gaseous Pb(OH)2, name: dihydroxolead by binary-encounter-Bethe (BEB) theory on Hartree-Fock orbitals with an ωB97M-V threshold (remark: this method missed its lab check; too low, as an outer core shell is left out) -> peak value of the total electron ionisation cross-section Q$_{ion}$ 7.34 Å²